{"compound": "monoclinic Ca5CrSe6", "space_group": "C2/m", "method": "PBEsol", "mean atomic volume [Å³ per atom]": 24}
{"compound": "TiNb11", "space_group": "Cmmm", "method": "PBEsol", "lowest ω_opt(Γ) (< 0 if imaginary) [cm^-1]": 100.9}
{"compound": "Li2RaGeSe4", "space_group": "I-42m", "system": "-0.8% uniaxial strain along [100]", "method": "SOGGA", "directionally averaged hole effective mass (harmonic mean) [m_0]": 0.725, "elastic strain energy [meV/atom]": 0.240, "uniaxial stress σ (positive in tension) [GPa]": -0.349}
{"compound": "Sn3Se2Te", "space_group": "P-3m1", "system": "started as P3m1", "method": "HSE06", "remark": "doubtful: it includes the strain energy of another functional's geometry", "formation energy per atom [eV per atom]": -0.3}